Computed values

[r²SCAN] SnGe2 (C2/m): density of states within about 0.2 eV of the Fermi level = 0.020 states/eV per atom
[r²SCAN] monoclinic La1 Mg9 Y2 (C2/m, #12), neutral Mg vacancy (V_Mg) (site 2 of 3), 36-site supercell: mean outward shift of the defect site's first shell of neighbours = -0.078 Å, largest shift of a host atom = 0.176 Å
[r²SCAN] monoclinic Mo1 Nb1 W5 (Cm, #8): volume = 16.2 Å³/atom
[HSE06+D3(BJ)] Ta2TiPt2Se10 (P1), neutral Se vacancy (site 3 of 10), 30-atom cell: density of states within about 0.4 eV of the Fermi level = 0.246 states/eV per atom